Simulation summary

Within r²SCAN, V2CoPt3 in Cmmm is found to have a modulus of rigidity of 116 GPa, a Young's modulus of 295 GPa, a Poisson ratio of 0.27, a density of 14.7 g/cm³, a bulk modulus of elasticity of 215 GPa and an A_U of 0.91. BaAlSn3 in Cmcm was studied in r²SCAN, where its modulus of rigidity equals 15.2 GPa, its Young's modulus equals 41.1 GPa, its Poisson ratio equals 0.35, its density equals 5.80 g/cm³, its bulk modulus of elasticity equals 45.8 GPa and its A_U equals 1.9.